DFT results

Crystal & Symmetry & Case & Theory & Remark & Result & expt. \\
\hline
AuMn$_{3}$N & #115 & +1.5% (110) biaxial strain & PBEsol & - & reflectance R at λ = 589 nm 53.39 %; index of refraction n for 589 nm light 3.467; extinction coefficient at 589 nm 3.131; index of refraction n for 193 nm light 1.461; extinction coefficient at 193 nm 2.267 & - \\
WMn2Ge & P4/mmm & +2.25% biaxial strain in the (001) plane & r2SCAN & - & reflectance R at λ = 589 nm 63.72 %; index of refraction n for 193 nm light 1.555; extinction coefficient at 193 nm 2.913 & - \\
TaAs$_{2}$ (tantalum diarsenide) & C2/m & - & AK13 & - & reflectance R at λ = 589 nm 47.60 %; index of refraction n for 589 nm light 4.700; extinction coefficient at 589 nm 1.841; index of refraction n for 193 nm light 1.705; extinction coefficient at 193 nm 2.758 & - \\
HfScLiCuSn$_{4}$ & Pmm2 & - & r2SCAN & - & reflectance R at λ = 589 nm 51.42 %; index of refraction n for 589 nm light 3.002; extinction coefficient at 589 nm 2.950; index of refraction n for 193 nm light 1.014; extinction coefficient at 193 nm 2.443 & - \\
FeAg$_{3}$F$_{7}$ & Cmmm & +1.8% shear strain between [100] and [001] & PBEsol & - & reflectance R at λ = 589 nm 1.683 %; index of refraction n for 589 nm light 1.197; extinction coefficient at 589 nm 0.208; index of refraction n for 193 nm light 1.613; extinction coefficient at 193 nm 0.477 & - \\
Ca3MgS4 & Cmmm & - & G0W0+BSE & - & reflectance R at λ = 589 nm 14.68 %; index of refraction n for 589 nm light 2.242 & - \\
Cr & Im-3m & -0.5% biaxial strain in the (001) plane & r2SCAN & - & reflectance R at λ = 589 nm 61.99 %; index of refraction n for 589 nm light 5.032; index of refraction n for 193 nm light 0.512 & unstrained Cr (Im-3m): refractive index = 3.2112 (at 589.29 nm) \\
D022 VAl3 & I4/mmm & +1.2% shear strain between [100] and [001] & WC & - & reflectance R at λ = 589 nm 55.10 %; index of refraction n for 589 nm light 5.194; extinction coefficient at 589 nm 2.812; index of refraction n for 193 nm light 0.857; extinction coefficient at 193 nm 3.138 & - \\
TaTiCo6 & I4mm & - & r2SCAN & doubtful & reflectance R at λ = 589 nm 58.63 %; index of refraction n for 589 nm light 5.001; extinction coefficient at 589 nm 3.513; index of refraction n for 193 nm light 0.958; extinction coefficient at 193 nm 2.327 & - \\
simple hexagonal silicon & P6/mmm & started as Cmcm & OFR2 & doubtful: differences from other cells or methods may come from unequal k-meshes, smearings or other settings & reflectance R at λ = 589 nm 64.16 %; index of refraction n for 589 nm light 4.329; extinction coefficient at 589 nm 4.463 & Si (Fd-3m): refractive index = 3.42 (at 4000 nm) \\
Cu$_{2}$MnSiSSe$_{3}$ & Cm & - & LC-ωPBE & - & reflectance R at λ = 589 nm 12.59 %; index of refraction n for 589 nm light 2.100; extinction coefficient at 589 nm 0.000; index of refraction n for 193 nm light 2.510; extinction coefficient at 193 nm 0.000 & - \\
W$_{2}$Si & P$\bar{3}$1m & - & TASK & - & reflectance R at λ = 589 nm 47.61 %; index of refraction n for 589 nm light 4.130; extinction coefficient at 589 nm 2.283; index of refraction n for 193 nm light 1.694; extinction coefficient at 193 nm 2.594 & - \\
Mg$_{2}$AgO$_{6}$Br & R3 & - & SCAN & - & reflectance R at λ = 589 nm 28.85 %; index of refraction n for 589 nm light 2.566; extinction coefficient at 589 nm 1.307; index of refraction n for 193 nm light 1.201; extinction coefficient at 193 nm 1.693 & - \\
Ag$_{2}$HgGeSe$_{4}$ & Pmn2$_{1}$ & - & r2SCAN & - & reflectance R at λ = 589 nm 29.30 %; index of refraction n for 589 nm light 3.229; extinction coefficient at 589 nm 0.619; index of refraction n for 193 nm light 2.133; extinction coefficient at 193 nm 1.725 & - \\
MnP-type MoAs & Pnma & - & rev-vdW-DF2 & - & reflectance R at λ = 589 nm 46.78 %; index of refraction n for 589 nm light 3.712; extinction coefficient at 589 nm 2.387; index of refraction n for 193 nm light 1.954; extinction coefficient at 193 nm 2.988 & - \\
ZrCoPtAl & F-43m & - & r2SCAN & - & reflectance R at λ = 589 nm 50.18 %; index of refraction n for 589 nm light 4.879; extinction coefficient at 589 nm 2.147; index of refraction n for 193 nm light 2.117; extinction coefficient at 193 nm 2.457 & - \\
BaInCuS$_{3}$ & Cmcm & - & r2SCAN & - & reflectance R at λ = 589 nm 24.20 %; index of refraction n for 589 nm light 2.838; extinction coefficient at 589 nm 0.497; index of refraction n for 193 nm light 2.329; extinction coefficient at 193 nm 1.849 & - \\
Co$_{3}$Sn$_{2}$Sb & P4/mmm & - & r2SCAN & - & reflectance R at λ = 589 nm 59.10 %; extinction coefficient at 589 nm 3.692; index of refraction n for 193 nm light 1.186; extinction coefficient at 193 nm 2.802 & - \\
BeHg$_{3}$Se$_{2}$Te$_{2}$ & Pmm2 & - & PBEsol & - & reflectance R at λ = 589 nm 35.60 %; index of refraction n for 589 nm light 3.536; index of refraction n for 193 nm light 1.629; extinction coefficient at 193 nm 2.171 & - \\
Rb$_{2}$Al$_{2}$PbSn & P4mm & on the lattice of Rb2In2PbSn & r2SCAN & doubtful & reflectance R at λ = 589 nm 44.95 %; extinction coefficient at 589 nm 2.413 & - \\
Zr$_{2}$GeSbTe$_{2}$ & P$\bar{4}$m2 & - & MS-PBEl & - & reflectance R at λ = 589 nm 51.75 %; index of refraction n for 589 nm light 4.206; extinction coefficient at 589 nm 2.787; index of refraction n for 193 nm light 1.224; extinction coefficient at 193 nm 2.468 & - \\
Mo$_{3}$CrAl$_{2}$C$_{2}$ & P3m1 & +4.5% shear strain between [1-100] and [11-20] & PBEsol & - & reflectance R at λ = 589 nm 41.82 %; index of refraction n for 589 nm light 3.225; extinction coefficient at 589 nm 2.079; index of refraction n for 193 nm light 2.003; extinction coefficient at 193 nm 2.839 & - \\
ZrNbGe2 & P-6m2 & at 5 GPa & v2-sregTM & - & reflectance R at λ = 589 nm 44.63 %; index of refraction n for 589 nm light 3.268; extinction coefficient at 589 nm 2.322; index of refraction n for 193 nm light 2.133; extinction coefficient at 193 nm 2.011 & - \\
Ta3Nb5 & R32 & - & PBEsol & - & reflectance R at λ = 589 nm 64.92 %; index of refraction n for 589 nm light 3.195; extinction coefficient at 589 nm 4.340; index of refraction n for 193 nm light 1.316; extinction coefficient at 193 nm 3.052 & - \\